DFT results

formula & symmetry & system & theory & result & measured \\
\hline
TiF2 (titanium difluoride) & Fm-3m, #225 & - & DFT (LDA) & maximum spin magnetic moment on a single atom 2.054 μB & - \\
FeCd2Ge2O7 & P-421m, #113 & - & PBE+U & maximum spin magnetic moment on a single atom 3.720 μB & - \\
CoScCa2O5 & Ima2, #46 & - & PBE+U & maximum spin magnetic moment on a single atom 2.950 μB & - \\
PtMnPbO4 & Pbam, #55 & - & PBE+U & maximum spin magnetic moment on a single atom 4.590 μB & - \\
Cu2FeGeSe4 & I-42m & on the lattice of Cu2FeSnSe4 & DFT-HSE06 & maximum spin magnetic moment on a single atom 3.547 μB & - \\
MgMnTe2 & P-4m2 & +2.4% uniaxial strain along [001], other dimensions held & DFT-r2SCAN & maximum spin magnetic moment on a single atom 4.393 μB & - \\
CaNi2Ga2Al & Cmcm & - & DFT-PBE & maximum spin magnetic moment on a single atom 0.000 μB & - \\
CsNiCl3 & P63/mmc & - & vdW-DF-cx & maximum spin magnetic moment on a single atom 1.422 μB & ordered moment = 1 μB (hexagonal, for Ni, 1.6 K) \\
MnLi2N2 & P-3m1, #164 & -1.5% uniaxial deformation along [1-100] & DFT-HSE06 & maximum spin magnetic moment on a single atom 3.117 μB & - \\
MnBaPAs & I4/mmm, #139 & (110) biaxial strain, ε = -0.8% & DFT-PBEsol & maximum spin magnetic moment on a single atom 2.764 μB; mean in-plane stress σ∥ (positive = tensile) -1.165 GPa & - \\
MnLi2Cl4 & Fmmm, #69 & - & DFT-PBE & maximum spin magnetic moment on a single atom 4.382 μB & - \\
TiTe & F-43m & - & WC & maximum spin magnetic moment on a single atom 1.520 μB & - \\
FeCr3Ag4O8 & R-3m, #166 & - & PBE+U & maximum spin magnetic moment on a single atom 4.250 μB & - \\
MnCdTe2 & I-42d, #122 & - & DFT-PBE & maximum spin magnetic moment on a single atom 4.154 μB & - \\
MnSe (manganese selenide) & P63/mmc, #194 & (10-10) biaxial strain, ε = +1.5% & rSCAN & maximum spin magnetic moment on a single atom 4.110 μB & - \\
CoSrSeO2 & P4/mmm, #123 & - & DFT-PBE & maximum spin magnetic moment on a single atom 2.021 μB & - \\
SnFe2Li3O6 & P-1, #2 & - & PBE+U & maximum spin magnetic moment on a single atom 4.020 μB & - \\
MgCr2Si2O8 & P-3c1 & - & PBE+U & maximum spin magnetic moment on a single atom 2.890 μB & - \\
Fe3OF5 & C2/m, #12 & - & PBE+U & maximum spin magnetic moment on a single atom 4.310 μB & - \\
MnAs2P2 & C2/c, #15 & - & DFT-PBE & maximum spin magnetic moment on a single atom 1.150 μB & - \\
RuRe3Eu2 & P63/mmc, #194 & - & PBE+U & maximum spin magnetic moment on a single atom 6.630 μB & - \\
CoCr3S4Br4 & - & 2D slab, uniaxial strain of +1.2% parallel to the shortest primitive vector & DFT-PBE & maximum spin magnetic moment on a single atom 2.859 μB; energy relative to the unstrained structure 1.228 meV/atom; uniaxial stress as force per unit width (positive for tension) 1.179 N/m & - \\
CrCaCl5 & C2/c, #15 & collinear AFM, moments changing sign from one (001) plane to the next & RPBE+U & maximum spin magnetic moment on a single atom 3.035 μB & - \\
ZrCr2O5 & Cmcm, #63 & - & DFT-r2SCAN & maximum spin magnetic moment on a single atom 2.900 μB & - \\